Calculated properties

## the first transition state in the aqueous cleavage of the B-O bond of B(OH)2-OSi(OH)3 (a cluster model of borosilicate glass) by HF, 4 further explicit waters, etchant at 1 mol/L, associative path; at this point: B-F forms
B3LYP-D4/C-PCM results
B–O distance to the leaving group: 1.401 Å
unsigned wavenumber of the imaginary mode: 273 cm-1
forming B–F bond distance: 1.945 Å
entering group–reaction centre–leaving group angle: 99 degrees

## a-Si2N2O slab carrying 1.7 NH2, 3.4 OH and 3.4 NH per nm² of surface, etch step (*NH)2(*O)Si(OH) + HCl(g) → (*NH)2(*O)SiCl + H2O(g) (HCl replacing OH), Si center, neighbors before reaction O (1.62 Å), O (1.66 Å), N (1.70 Å) and N (1.73 Å), scission of the 1.62 Å bond, 1.18 nm² cell
r2SCAN+rVV10 results
remark: a proton is already shared or passed in the adsorbed state; one patch of a glass that a learned potential made; one site of one small amorphous model; the surface is metastable, as it has a lower form
ZPE correction to the activation energy from the adsorbed state: 0.01 eV
change in zero-point energy upon adsorption, before reaction: 0.12 eV

## YAG (Y3Al5O12) (Ia-3d), K on Y's site
DD-RSH-CAM results
luminescence band width at room temperature for capture of an electron by the defect with charge -1: 0.81 eV

## clean Al(111) + 14.5 F/nm², recoil ejection of AlF from the surface, kick along the outward normal to the group AlF as a whole, which has 1 Al-Al and 4 Al-F bonds to the surface and whose Al lies 1.46 Å below the highest atom, 0.83 nm² cell at 0 K, one trajectory after a recoil of 8.315 eV, the departing fragment being the kicked atoms with any ligands that hung on them, less any that have broken away
r2SCAN molecular dynamics results
out-of-plane kinetic energy of the departing fragment at 9 fs: 6.69 eV
out-of-plane kinetic energy of the departing fragment at 20.97 fs: 3.58 eV
out-of-plane kinetic energy of the departing fragment at 34.83 fs: 1.96 eV
out-of-plane kinetic energy of the departing fragment at 55.68 fs: 1.21 eV
out-of-plane kinetic energy of the departing fragment at 79.76 fs: 0.96 eV
out-of-plane kinetic energy of the departing fragment at 105.59 fs: 0.63 eV

## elementary step (CH3)2NNH2* → N(CH3)2* + NH2* over Mo(110) in the presence of 2.9 preadsorbed (CH3)3CN species per nm², supercell area of 1.75 nm²
r2SCAN+rVV10//rev-vdW-DF2 results
remark: the same calculation in rev-vdW-DF2 missed its lab check on clean surfaces' barriers; any barrier to entering the layer is left out
apparent activation energy relative to the gas-phase reactant: -0.24 eV

## bare Si(111), with adatoms and rest atoms (2×2), O atom (in C2H4O2; bonded to H and C) of reacted acetic acid (inserted into a surface Si-Si bond), coverage 0.65 per nm²
PBEsol ΔSCF on r2SCAN+rVV10 geometries results
remark: not checked against measurements; the real surface's full reconstruction is left out; other products may be lower
binding-energy shift ΔEb of the O 1s photoemission peak, taking O attached to both H and C in gas-phase AcOH as zero: -3.43 eV

## O adatom on Hf(0001)
transition-state theory on PBEsol results
remark: the same calculation in r2SCAN+rVV10 missed its lab check on barriers
per-path rate constant for hopping in the lowest-barrier direction at 25 °C: 0.044 s⁻¹
per-path rate constant for hopping in the lowest-barrier direction at 100 °C: 32 s⁻¹
per-path rate constant for hopping in the lowest-barrier direction at 250 °C: 61000 s⁻¹
per-path rate constant for hopping in the lowest-barrier direction at 400 °C: 4e+06 s⁻¹

## alpha-Al2O3 (R-3c), C_O–Mg_Al complex, charge 0, spin 1/2, about C1 symmetry, nucleus: Al with 5 O at 1.79 to 2.06 Å and 1 C at 2.00 Å, 2.0 Å from the atom with the most spin
PBEsol on HSE06 geometries results
atomic spin population (Voronoi partitioning): 0.025 electrons

## 4H-SiC, Ga substitutional on Si adjacent to a vanadium substitutional on Si, on a hexagonal Si lattice site and a quasi-cubic Si lattice site, respectively, total spin moment 1 μB in the -1 charge state and 2 μB in the -2 charge state
r²SCAN results
remark: the pair isn't bound at some charges; this method missed its lab check
(-/2-) double acceptor level above the valence band: 2.36 eV
(-/2-) double acceptor level below the conduction band: 0.25 eV

## 2H-MoS2 (P63/mmc), Cl on S's site next to a vacancy of Mo, 2H polytype, at the measured lattice, charge -3, atom: S with 2 Mo at 2.35 to 2.36 Å, 2.5 Å from the defect
HSE06 ΔSCF on r2SCAN geometries results
remark: such values missed their lab check, which had only other elements
S 2p core-level shift relative to the perfect crystal: -2.52 eV

## O interstitial near the m-ZrO2(001)/a-SiO2 interface, within amorphous SiO2, 4.1 Å off interface 1, attached to 2 Si in charge state q = 0, to 2 Si in charge state q = -2
HISS results
remark: one site in one model; a metastable level in HSE06; the defect moves or rebonds away from this site; the same calculation in HSE06 missed its lab check
E(0/-1) − Ev, m-ZrO2: 4.10 eV

## hydrogen interstitial close to the amorphous HfO2/amorphous Al2O3 interface, on the a-Al2O3 side, 1.1 Å from interface 1, bonds: 1 O at charge +1, 1 Al and 1 Hf at charge -1
HSE results
remark: one site in one model
total spin magnetisation in charge state 0: 1 μB
IAO-based partial atomic charge on H at total charge 0: 0.06 e
largest atomic Hirshfeld spin population, on H, charge state 0: 0.60 μB

## reaction Ni(CH2CHCH2)(Cp)* → Ni(cyclo[CCHCHCHCH])(CH2CHCH2)* + H* on Ni-terminated δ-Ni2Si(100) (axes b < a < c) precovered with 1.9 CH2CHCH2 per nm², supercell area of 1.05 nm²
RPBE//rev-vdW-DF2 results
remark: the barrier may be too high, as the path starts above the reactants' lowest state
apparent activation energy relative to the gas-phase reactant: 1.48 eV

## (0001) face of β-Si3N4 bearing 6.0 OH and 6.0 NH per 100 Å², reaction O-H* + InMe3 → O-InMe2* + CH4 (first ligand exchange), cell area 1.50 nm²
transition-state theory on rev-vdW-DF2//r2SCAN+rVV10 results
remark: r2SCAN+rVV10 missed its lab check on barriers
log10 of the pseudo-first-order rate constant (s⁻¹) for reaction of a free site with the gas at 1 Torr and 100 °C: 3.5
log10 of the pseudo-first-order rate constant (s⁻¹) for reaction of a free site with the gas at 1 Torr and 200 °C: 3.0
log10 of the pseudo-first-order rate constant (s⁻¹) for reaction of a free site with the gas at 1 Torr and 300 °C: 2.6
log10 of the pseudo-first-order rate constant (s⁻¹) for reaction of a free site with the gas at 1 Torr and 400 °C: 2.5
log10 of the first-order rate constant in s⁻¹ for barrier crossing from the adsorbed state at 100 °C: 7.7
log10 of the first-order rate constant in s⁻¹ for barrier crossing from the adsorbed state at 200 °C: 8.9

## In-Ga-O in the amorphous phase (In:Ga at. ratio 1:2), O atom (of a hydroxyl; neighbours Ga at 1.91 Å (which has 4 O), Ga at 2.27 Å (6 O), In at 2.59 Å (6 O); H at 0.994 Å; 0.99 Å from the defect) at an O vacancy holding two H (charge +2; as one H on metal and a hydroxyl; the missing O was bonded to 2 In and 1 Ga; nearest metals Ga at 1.9 Å, In at 2.3 Å, In at 2.4 Å, In at 3.4 Å and Ga at 3.5 Å)
HSE06 ΔSCF on r2SCAN geometries results
remark: a learned potential made the glass; includes a lasting rearrangement of the glass; without the cell's charged background, about 0.2 eV higher per unit of positive charge
O 1s BE shift vs. mean O BE of the defect-free film: 1.09 eV

## monoclinic HfO2, La_Hf–Li_i complex, charge +1, spin 1/2, about C1 symmetry, nucleus: O with 3 Hf at 2.03 to 2.13 Å, 2.74 Å from the atom with the most spin
DD-PBE0 on HSE06 geometries results
remark: the sign means little, as η is near 1
electric quadrupole interaction constant eQV_zz/h of O-17: 0.69 MHz

## C (Fd-3m), S on C's site next to interstitial H, charge 0, spin 1/2, about Cs symmetry, nucleus: C with 3 C at 1.51 to 1.54 Å and 1 S at 1.78 Å, 1.78 Å from the atom with the most spin
r2SCAN on HSE06 geometries results
remark: in a test radical the isotropic part was over 25% off the all-electron value
isotropic ¹³C hyperfine coupling constant: 148 MHz
dipolar ¹³C hyperfine coupling constant T (A∥ = a_iso + 2T): 9.37 MHz

## Ni2Al3 (P-3m1), Ar migration by the interstitial mechanism, in the fastest direction, within the (001) plane
RPBE + harmonic transition-state theory on rescaled r2SCAN geometries and vibrations results
remark: not checked against measurements; one saddle of the network is mostly a move of host atoms, with an assumed prefactor; most of the impurity would be trapped at vacancies, so a measured diffusivity would be lower; reaching this path from the most stable site may cost more
log₁₀ D (D in m²/s) at 100 °C: -20.5
log₁₀ D (D in m²/s) at 400 °C: -14.4
log₁₀ D (D in m²/s) at 800 °C: -11.6
apparent activation energy of the diffusion coefficient at 400 °C: 1.00 eV
log₁₀ of the diffusivity prefactor in m²/s at 400 °C: -6.9

## zinc-blende ZnS (F-43m), Ge on Zn's site, charge 0, atom: S with 3 Zn at 2.31 to 2.32 Å and 1 Ge at 2.57 Å, 2.6 Å from the defect
r²SCAN results
ground-state q_Bader(S): -0.94 e
Δq_Bader(S) relative to the pristine bulk: 0.01 e

## vacancy-compensated Pr-doped Pca2₁ Hf0.5Zr0.5O2, Pr on 12.5% of cation sites and vacancies on 3.12% of O sites, fully relaxed (zero stress), one Hf14Zr14Pr4O62 SQS realization, single ferroelectric domain, Voigt axes 1 ∥ long lattice vector and 3 ∥ P counted from fluorite
DFT-LDA results
remark: not checked against measurements
e33 piezoelectric coefficient: -1.27 C/m2
e31 piezoelectric coefficient: -0.20 C/m2
e32 piezoelectric coefficient: -1.12 C/m2
e15 piezoelectric coefficient: 0.22 C/m2
e24 piezoelectric coefficient: 0.85 C/m2

## α-cristobalite SiO2(101) slab bearing 4.9 single silanols (≡Si-OH) per square nanometer of surface, band of the O-H stretch of hydrogen-bonded OH bonded to Hf and Si (one mode per cell) at the reacting site before the step O-HfBr3* + H2O → O-HfBr2(OH)* + HBr (earlier: HfBr4 binds at O-H and loses Br as HBr), 1.6 nm² surface cell
rev-vdW-DF2 results
remark: such values missed their lab check in r2SCAN+rVV10
harm. freq.: 3368 cm-1

## layered hexagonal (held flat) Al0.67Sc0.33N with Y on 16.7% of the cation sites, clamped to the wurtzite phase's (0001) plane at -1% biaxial strain, one quasi-random Al24Sc16Y8N48 cell
r²SCAN results
remark: not checked against measurements
a lattice parameter: 3.370 Å
unit-cell edge c: 4.715 Å

## cleavage of the Ti–O bond by HF in water for the Ti(OH)F2-OTi(OH)3 cluster model of TiO2, explicit solvation by 3 further H2O, 1 mol dm⁻³ etchant, mechanism in which the metal first coordinates the new ligand
PBE0-D3(BJ)/SMD//B3LYP-D4 results
remark: this method missed its lab check; rough, as its top isn't a saddle; the metal has fewer neighbors than in many solids, so may react far more easily than its film; the metal may hold too few waters; ωB97M-V's barriers on metals are below measured ones; forms with a further bridge, which can be much lower, were left out
effective activation Gibbs energy at 25 °C (maximum rise above the lowest preceding minimum, reactants included): 61.8 kJ/mol
base-10 logarithm of the per-bond Eyring rate in s⁻¹ at 25 °C and an etchant concentration of 1 mol L⁻¹: 2.0

## the reaction cyclo[CH(SiCl2)CHCHCHCH]* → (Cp)* + SiCl2* on Si/Ti-terminated Ti5Si3(0001)
RPBE//rev-vdW-DF2 results
remark: not checked against measurements; the program warned about an electronic state
reaction energy for separately adsorbed reactants and products: -1.30 eV